Hf2TiTe6 in P-3m1, +1% biaxial strain in the (0001) plane by rVV10 (remark: without LO-TO splitting) → top optical phonon 226 cm-1
ZrAl3-type Pd3In, under biaxial strain of +1% in the (100) plane by PET-MAD-S 1.6 (machine-learned potential) (remark: without LO-TO splitting) → top optical phonon 192 cm-1
tetragonal Sr2BaAl in P4mm by SevenNet-0 (machine-learned potential) (remark: without LO-TO splitting) → top optical phonon 162 cm-1
orthorhombic ordered Mg0.2Zn0.8Se0.2Te0.8 in Imm2, +2.4% uniaxial strain parallel to [001] by GGA-PBEsol (remark: without LO-TO splitting) → top optical phonon 300 cm-1
rhombohedral Pb3MgSnTe5 in R3m by GGA-PBEsol (remark: without LO-TO splitting) → top optical phonon 198 cm-1
trigonal MnGe2SeTe2 in P3m1 by r2SCAN+rVV10 (remark: not the ground state; without LO-TO splitting) → top optical phonon 180 cm-1
monoclinic BiIn2SbTe6 in Cm, [100]–[010] shear strain: +6.75% by rVV10 (remark: without LO-TO splitting) → top optical phonon 148 cm-1
cubic ordered In0.875Al0.125As in F-43m by GGA-PBEsol (remark: without LO-TO splitting) → top optical phonon 313 cm-1
monoclinic InAu2Sb in Pm, -1.5% uniaxial strain parallel to [010] by HSE (remark: doubtful: it relaxed to a cell whose proportions differ from the given one's by over 8%; without LO-TO splitting) → top optical phonon 141 cm-1
BaMg2As2 in I4/mmm by r²SCAN (remark: without LO-TO splitting) → top optical phonon 308 cm-1
tetragonal Li2HgSiSe4 in I-4 by HSE (remark: without LO-TO splitting) → top optical phonon 417 cm-1
monoclinic Sc2Ti4C3 in C2/m by PET-MAD-S 1.6 (machine-learned potential) (remark: without LO-TO splitting) → top optical phonon 622 cm-1
rhombohedral Pb2CdSnSe4 in R3m by r²SCAN (remark: without LO-TO splitting) → top optical phonon 160 cm-1
tetragonal LaMn2Ga2 in I4/mmm by MACE-MPA-0 (machine-learned potential) (remark: not the ground state; without LO-TO splitting) → top optical phonon 210 cm-1
monoclinic CaZrSn2O7 in C2 by GGA-PBEsol (remark: without LO-TO splitting) → top optical phonon 810 cm-1
tetragonal MgAg2SiSe4 in I-42m, -1.5% uniaxial strain parallel to [001] by PET-MAD-S 1.6 (machine-learned potential) (remark: without LO-TO splitting) → top optical phonon 405 cm-1
tetragonal Nb3Ru4Cu in I4/mmm, under biaxial strain of -1.2% in the (001) plane by SevenNet-l3i5 (machine-learned potential) (remark: without LO-TO splitting) → top optical phonon 222 cm-1
trigonal MoVS3Te in P3m1 by rVV10 (remark: without LO-TO splitting) → top optical phonon 425 cm-1
rhombohedral ordered Mg0.2Cd0.8Se in R3m by HISS (remark: without LO-TO splitting) → top optical phonon 308 cm-1
monoclinic ordered K0.5Na0.5TlI2 in P2/m, +3% uniaxial strain parallel to [100] by r²SCAN (remark: without LO-TO splitting) → top optical phonon 125 cm-1
orthorhombic Sr2MgSb2 in Cmc21, -0.8% uniaxial strain parallel to [001] by PET-MAD-S 1.6 (machine-learned potential) (remark: without LO-TO splitting) → top optical phonon 254 cm-1
hexagonal ordered W0.25Mo0.75S2 in P-6m2, [1-100]–[0001] shear strain: +1.12% by r2SCAN+D3(BJ) (remark: without LO-TO splitting) → top optical phonon 476 cm-1
orthorhombic cobalt monoboride (CoB) in Pnma by MACE-MPA-0 (machine-learned potential) (remark: without LO-TO splitting) → top optical phonon 658 cm-1
Sn2PtS4Se2 in C2/m by r2SCAN+D3(BJ) (remark: without LO-TO splitting) → top optical phonon 326 cm-1
orthorhombic Sr2MnO3 in Immm, uniaxially strained by +1% along [010], zero transverse strain by rigid-ion Morse (force field) (remark: doubtful: it relaxed to a cell whose proportions differ from the given one's by over 8%; without LO-TO splitting) → top optical phonon 547 cm-1
RbLi2BiBr3Cl3 in P1, +1% biaxial strain in the (100) plane, other dimensions held by r²SCAN (remark: without LO-TO splitting) → top optical phonon 273 cm-1
orthorhombic Sc3NiCu2 in Cmmm, (001) plane strained biaxially by +3%, remaining dimensions unchanged by PET-OMat-S (machine-learned potential) (remark: without LO-TO splitting) → top optical phonon 208 cm-1
rhombohedral NaCuF6 in R-3m, at 1.5 gigapascals by r²SCAN (remark: without LO-TO splitting) → top optical phonon 660 cm-1
orthorhombic Sr2Cd3O5 in Cmmm by r²SCAN (remark: without LO-TO splitting) → top optical phonon 586 cm-1
monoclinic GaAlS3 in Cc, +1.5% uniaxial strain parallel to [001] by GGA-PBEsol (remark: without LO-TO splitting) → top optical phonon 491 cm-1
cubic Pd3Zn in Pm-3m by WC (remark: without LO-TO splitting) → top optical phonon 228 cm-1
trigonal NbTa2Mo6 in P-31m by GGA-PBEsol (remark: without LO-TO splitting) → top optical phonon 242 cm-1